When C3PaY [P4/nmm] is calculated with r²SCAN, the energy of formation is -0.42 eV/atom.